Q: What does DFT (r2SCAN) give for the (100) surface of KSb4F13 (I-4) (ending in F over F, Sb and F)?
A: The calculated surface electronic gap is 5.29 eV.